- Ge$_4$STe$_2$Se in No. 6: LDA orientationally averaged effective hole mass (harmonic average) 0.526 m_0
- Al$_5$PAs$_3$Sb in No. 44: PBE (remark: doubtful) orientationally averaged effective hole mass (harmonic average) 0.253 m_0
- Pb3HfZrTiO9 in P3m1: mBJ orientationally averaged effective hole mass (harmonic average) 0.774 m_0
- calcium tin tantalum oxide (Ca$_3$SnTa$_4$O$_{14}$) in No. 166: PBEsol orientationally averaged effective hole mass (harmonic average) 2.466 m_0
- Pt$_4$SeS$_3$Te$_4$, two-dimensional crystal: PBE (remark: doubtful) orientationally averaged effective hole mass (harmonic average) 2.033 m_0
- Ba3SrSc2Nb2O12 in P4mm: LDA (remark: doubtful) orientationally averaged effective hole mass (harmonic average) 1.597 m_0
- YBiSSe$_2$ in No. 160: LDA orientationally averaged effective hole mass (harmonic average) 0.510 m_0
- Cs$_4$HfZrI$_8$Br$_4$ in No. 12: PBEsol (remark: doubtful) orientationally averaged effective hole mass (harmonic average) 0.755 m_0
- sodium lithium selenide (NaLiSe) in No. 216: PBE orientationally averaged effective hole mass (harmonic average) 0.710 m_0, G$_{Hill}$ 11.45 GPa, Hill Young's modulus E$_H$ 30.21 GPa, C$_{11}$ 52.29 GPa, C$_{12}$ 15.56 GPa
- SnGe$_2$SiO$_8$ in No. 3: LAK (remark: doubtful) orientationally averaged effective hole mass (harmonic average) 2.078 m_0
- Al$_6$Sb$_2$PAs$_3$ in No. 8: PBE orientationally averaged effective hole mass (harmonic average) 0.240 m_0, excess enthalpy over a mechanical mixture of R3m Al$_2$PAs and R3m Al$_2$SbAs 0.641 meV/atom
- Sn$_2$BiSb$_3$Te$_8$ in No. 6, two-dimensional crystal, 2 monolayers: rev-vdW-DF2 orientationally averaged effective hole mass (harmonic average) 0.371 m_0
- Zn3Cd2S4Te in Imm2: PBEsol orientationally averaged effective hole mass (harmonic average) 0.489 m_0, excess enthalpy over a mechanical mixture of I$\bar{4}$m2 Zn$_5$S$_4$Te and I$\bar{4}$m2 Cd$_5$S$_4$Te 12.96 meV/atom
- sodium lithium rhodium oxide (Na$_2$LiRh$_3$O$_6$) in No. 12: PBEsol (remark: doubtful) orientationally averaged effective hole mass (harmonic average) 3.734 m_0
- In3AlGa4As8 in Pm: LDA (remark: doubtful: the gap is so narrow that the bands may be inverted) orientationally averaged effective hole mass (harmonic average) 0.043 m_0
- scandium zinc aluminum oxide (ScZnAlO$_4$) in No. 160: PBE (remark: doubtful) orientationally averaged effective hole mass (harmonic average) 1.931 m_0
- ScAgP$_2$S$_6$ in No. 163, two-dimensional crystal, 2 monolayers: r²SCAN (remark: doubtful: the k-points may have missed a band edge, or a crossing of bands) orientationally averaged effective hole mass (harmonic average) 1.979 m_0
- Ti$_2$Pt$_2$GeSi in No. 160: GLLB-SC orientationally averaged effective hole mass (harmonic average) 0.673 m_0
- scandium aluminum indium nitride (ScAl$_2$In$_3$N$_6$) in No. 8: PBEsol (remark: doubtful) orientationally averaged effective hole mass (harmonic average) 0.464 m_0
- tungsten molybdenum oxide (WMoO$_6$) in No. 6, two-dimensional crystal, 2 monolayers: LDA orientationally averaged effective hole mass (harmonic average) 1.200 m_0
- Pb$_5$SSe$_2$Te$_2$ in No. 160: PW91 (remark: doubtful) orientationally averaged effective hole mass (harmonic average) 0.115 m_0
- YScGaAl3N6 in C2: LDA orientationally averaged effective hole mass (harmonic average) 0.531 m_0, excess enthalpy over a mechanical mixture of C2/m ScGa$_2$Al$_3$N$_6$ and C2/m Y$_2$ScAl$_3$N$_6$ 14.00 meV/atom
- beryllium cadmium zinc telluride (Be$_2$CdZnTe$_4$) in No. 8: PBE+D3(BJ) orientationally averaged effective hole mass (harmonic average) 0.286 m_0
- BN in No. 187, two-dimensional crystal, 1 ML: PW91 orientationally averaged effective hole mass (harmonic average) 0.646 m_0